Calculated properties

Compound  Symmetry  System  Method  Remark  Result  experiment
Na4ZnAs2  R-3m  -2.4% biaxial strain in the (0001) plane, other dimensions held  r2SCAN0  -  theoretical smallest direct gap 2.302 eV  -
BaCa2SeO6  R-3, no. 148  +1% equibiaxial strain in (0001)  PBE0  -  volume 14.3 Å³/atom  -
Pb3O4  Pbam, no. 55  +0.75% equibiaxial strain in (100)  HSE06  -  theoretical band gap 1.86 eV  unstrained Pb3O4 (P42/mbc): band gap = 2.1 eV (diffuse reflectance spectroscopy)
Ca3ZnV2O8  R-3m, no. 166  -  PET-OMat-S (machine-learned potential)  doubtful: the cell and its end members may not have kept one structure  energy of mixing from Ca2VO4 and Zn2VO4 in the Fd-3m structure 16.75 meV/atom  -
B5N3PAs  Imm2, no. 44  -  LDA  doubtful: it includes the strain energy of another functional's geometry  energy of formation -0.50 eV/atom  -
Ti2InZn  P4/mmm, no. 123  -  PBEsol  -  elastic constant C13 89.91 GPa; elastic constant C33 165.8 GPa; elastic constant C44 89.53 GPa; Drude plasma energy (mean over directions) 3.577 eV; Drude plasma energy (in the basal plane) 4.012 eV; Drude plasma energy (along c) 2.488 eV  -
Ti2AuB2  Cmmm, no. 65  -  PET-OMAD-S (machine-learned potential)  -  volume 11.5 Å³/atom  -
ordered Ge0.25Si0.75  Pmma, no. 51  uniaxial strain ε = +2% along [100]  r2SCAN  -  energy relative to the unstrained cell 4.094 meV/atom; uniaxial stress, positive in tension 3.199 GPa  -
BeZn2Te3  P3m1, no. 156  P = 1 GPa  HISS  -  lowest optical phonon at the zone centre (negative if imaginary) 43.16 cm⁻¹  -
InScO3  Imma  -  optB88-vdW  without LO-TO splitting  top optical phonon 663 cm-1  -
Hf2CN  Pmma, no. 51  -  PBEsol  -  energy of formation -1.33 eV/atom  -
Ti2RhAl8  P4/mmm, no. 123  -  r2SCAN  -  volume 15.8 Å³/atom  -